First-principles data

r2SCAN run on cubic In4As3P (space group P-43m) finished: hole Fröhlich mass = 0.39 m0, m_e* (Fröhlich model) = 0.027 m0
r2SCAN run on tetragonal MnSrGe (space group P4/nmm), Mn 2p core electrons, reference: ferromagnetic MnP, in space group 62 finished: electron binding energy with the valence band edge E_v taken as zero = 639.18 eV, shift in binding energy = 0.48 eV, initial-state shift = -0.10 eV, final-state screening contribution to the chemical shift = 0.57 eV
r2SCAN+rVV10 run on monoclinic Zn4P6S18 (space group C2/m) finished: Zn a-axis RMS displacement at 298 K = 0.132 Å, rms displacement of Zn along the b axis at 298 K = 0.125 Å, 298 K rms displacement ⟨u_c²⟩^(1/2) of zinc atoms = 0.151 Å, P a-axis RMS displacement at 298 K = 0.111 Å, rms displacement of P along the b axis at 298 K = 0.120 Å, 298 K rms displacement ⟨u_c²⟩^(1/2) of phosphorus atoms = 0.125 Å
r2SCAN run on Cu2SiS3 (space group Cmc21) finished: dE_g/dT at 300 K = -0.44 meV/K, zero-point renormalization of the band gap = -119 meV, band-gap renormalisation ΔE_g at T = 300 K = -197 meV, temperature-induced bandgap shift from 0 K to 300 K = -78 meV, average high-frequency dielectric constant ε_∞ = 7.80